First-principles data

When the gas-phase reaction MoO2Br2 + Si(NH2)4 → MoO(OSi(NH2)3)(NH2)Br2 (second reactant: a molecular model of an amino group; surface modeled: silicon nitride) is calculated with transition-state theory with Eckart tunneling on PBE0-D3(BJ)//ωB97X-D3(BJ) (ωB97X-V for some structures) (remark: not checked against measurements; another of the model's groups binds in the highest saddle, which may lie too low; overstated, as the saddle lies below the reactants), the log10 of the rate constant in cm³ molecule⁻¹ s⁻¹ (100 °C, high-pressure limit) is -14.8, the log10 of the rate constant in cm³ molecule⁻¹ s⁻¹ (200 °C, high-pressure limit) is -15.1, the log10 of the rate constant in cm³ molecule⁻¹ s⁻¹ (300 °C, high-pressure limit) is -15.3 and the log10 of the rate constant in cm³ molecule⁻¹ s⁻¹ (400 °C, high-pressure limit) is -15.4. When the gas-phase reaction Ru(iPr-amd)2(CO)2 → Ru(iPr-amd)(CO)2 + iPr-amd (iPr-amd: N,N'-diisopropylacetamidinato) is calculated with r2SCAN-D4//PBE0-D3(BJ) (remark: not checked against measurements), the bond dissociation enthalpy at 298 K is 304.8 kJ/mol. We ran RPBE//r2SCAN+rVV10 on the reaction C2H3O2* + H2O → AcOH + OH* at a full inhibitor layer of acetic acid (bound by AcOH → C2H3O2* + ½ H2; 6.7 per nm²) on Cu (111), bare (supercell area of 1.48 nm²) (remark: r2SCAN+rVV10 missed its lab check on layers' densities and losses; includes a rearrangement of the surface; other bonds change too) and found that its activation barrier (from the adsorbed state) is 0.41 eV. We ran HSE06 ΔSCF on r2SCAN+rVV10 geometries on a C atom (in C9H17N2O3Zr; bonded to H, 2 C and Zr; C-C 1.39 to 1.41 Å, C-Zr 2.55 Å) of the adsorbed product of the step O-Zr(C5H5)(NMe2)2* + O3 → O-Zr(NMe2)2(C5H5O3)* (earlier: ZrCp(NMe2)3 binds at O-H and loses NMe2 as HNMe2) on hydroxylated m-ZrO₂(-111) slab with 4.5 bridge-bonded OH per nm² of surface (0.75 nm⁻² coverage) (remark: not checked against measurements; the product may have lower forms) and found that its core-level C 1s binding-energy shift (relative to C bonded to H, 2 C and Zr in gaseous ZrCp(NMe2)3) is -0.01 eV.